## cadmium(II) telluride (CdTe) (P42/mnm, #136)
MGGAC results
calculated VBM–CBM gap: 2.20 eV
expt.: CdTe (phase not stated): band gap 1.5 eV (rounded value)

## MnNi2Cu (I4/mmm), (100) surface, 5.4 Å film
HSE results
calculated VBM–CBM gap: 0.00 eV

## Co2PtNi8 intermetallic (C2/m, #12)
PBEsol+DMFT results
calculated VBM–CBM gap: 0.00 eV

## Rb2AgNbS4 (rubidium silver niobium sulfide), (010)-oriented slab, slab thickness of about 14 Å
HSE results
calculated VBM–CBM gap: 2.59 eV